Calculated properties

Compound  System  Method  Remark  Upper-bound log10 k(p→∞) at 200 °C, with k in s⁻¹  Upper-bound log10 k(p→∞) at 300 °C, with k in s⁻¹  Upper-bound log10 k(p→∞) at 400 °C, with k in s⁻¹
the gas-phase reaction Ti(NEt2)(OMe)3 → Ti(NEt2)(OMe)2 + OMe  -  a collision-limit estimate on ωB97M(2)//PBE0-D3(BJ)  not checked against measurements  -25.4  -17.5  -12.0
gas-phase reaction AlMe2(nBu) → AlMe2 + nBu  -  a collision-limit estimate on r²SCAN-D4//PBE0-D3(BJ)  not checked against measurements  -13.1  -7.3  -3.3
gas-phase reaction VOCl3 → VOCl2 + Cl  -  a collision-limit estimate on r²SCAN-D4//PBE0-D3(BJ)  not checked against measurements  -21.9  -15.0  -10.2
gas-phase reaction Si(OMe)4 → Si(OMe)3 + OMe  -  a collision-limit estimate on r²SCAN-D4//PBE0-D3(BJ)  not checked against measurements  -33.4  -24.1  -17.6
the gas-phase reaction PCl4 → PCl3 + Cl  -  a collision-limit estimate on CCSD(T)//PBE0-D3(BJ)  not checked against measurements  7.2  8.7  9.7
the gas-phase reaction Mn(EtCp)2 → Mn(EtCp) + EtCp  -  a collision-limit estimate on ωB97M-V//PBE0-D3(BJ)  not checked against measurements; the functionals disagree widely; a ground state's spin is unsure  -11.4  -5.5  -1.4
the gas-phase reaction YCp2F → YCp2 + F  -  a collision-limit estimate on ωB97M(2)//PBE0-D3(BJ)  not checked against measurements  -55.6  -43.0  -34.1
the gas-phase reaction NBr2 → NBr + Br  -  a collision-limit estimate on ωB97M(2)//PBE0-D3(BJ)  not checked against measurements  -1.0  1.9  4.0
gas-phase reaction PCl5 → PCl4 + Cl  -  a collision-limit estimate on ωB97M-V//PBE0-D3(BJ)  not checked against measurements  -7.4  -2.9  0.2
gas-phase reaction BiMe2Et → BiMe2 + Et  -  a collision-limit estimate on ωB97M(2)//PBE0-D3(BJ)  not checked against measurements  -3.5  0.4  3.2
gas-phase reaction Ru(CO)5 → Ru(CO)4 + CO  -  a collision-limit estimate on ωB97M-V//PBE0-D3(BJ)  not checked against measurements  4.5  6.9  8.6
gas-phase reaction ZnCl(OSiMe3) → ZnCl + OSiMe3  -  a collision-limit estimate on CCSD(T)//PBE0-D3(BJ)  not checked against measurements  -31.3  -22.6  -16.5
the gas-phase reaction GeMe3(OtBu) → GeMe3 + OtBu  -  a collision-limit estimate on ωB97M(2)//PBE0-D3(BJ)  not checked against measurements  -24.5  -16.8  -11.4
gas-phase reaction ZrF2(OH)2 → ZrF(OH)2 + F  -  a collision-limit estimate on PBE0-D3(BJ)  not checked against measurements  -53.2  -41.0  -32.5
the gas-phase reaction GaMe2(NEtMe) → GaMe(NEtMe) + Me  -  a collision-limit estimate on CCSD(T)//PBE0-D3(BJ)  not checked against measurements  -17.9  -11.6  -7.2
the gas-phase reaction Ti(NMe2)3(Me-amd) → Ti(NMe2)2(Me-amd) + NMe2  Me-amd: N,N'-dimethylacetamidinato  a collision-limit estimate on ωB97M-V//PBE0-D3(BJ)  not checked against measurements  -6.9  -2.1  1.2